First-principles data

HSE06 run on h-BN, complex formed by an oxygen substitutional on nitrogen and an oxygen substitutional on nitrogen, at the measured lattice, charge -1, spin 1/2, about C1 symmetry, nucleus: B with 3 N at 1.44 to 1.48 Å, 3.47 Å from the atom with the most spin (remark: in a test radical the isotropic part was over 25% off the all-electron value) finished: smallest-magnitude principal value of the ¹¹B hyperfine tensor = 0.72 MHz, boron-11 HFC principal value (second largest in magnitude) = 1.99 MHz, ¹¹B hyperfine tensor eigenvalue of largest magnitude = 7.99 MHz, part of the ¹¹B hyperfine constant a_iso due to core-electron spin polarization = -3.74 MHz